Calculated properties

Crystal  Case  Method  Remark  C_Q(¹⁷O) [MHz]  Asymmetry ηQ of the quadrupole coupling tensor
underdense amorphous InGaZnO4 of density 4.75 g/cm³  O atom (bonded to 3 In and 1 Zn; 3.35 Å from the defect) at an O vacancy (charge +2; the missing O was bonded to 2 In and 1 Zn; nearest metals In at 2.2 Å, Zn at 2.3 Å, In at 2.4 Å, Ga at 3.2 Å and In at 3.5 Å)  DFT-r2SCAN  such values missed their lab check; a learned potential made the glass; includes a lasting rearrangement of the glass  -2.37  0.89